Pd<sub>3</sub>Te<sub>4</sub> [Fd-3m] | PBEsol + spin-orbit coupling | phonon energy below which half of the resistivity at 77 K lies 8.7 meV
Ti<sub>6</sub>Ge<sub>5</sub> [Ibam] | r²SCAN | phonon energy below which half of the resistivity at 77 K lies 17 meV
CrB<sub>4</sub> (chromium tetraboride) [Pnnm] | r²SCAN | phonon energy below which half of the resistivity at 77 K lies 25 meV
PtSbS [P2<sub>1</sub>3] | r²SCAN | phonon energy below which half of the resistivity at 77 K lies 10 meV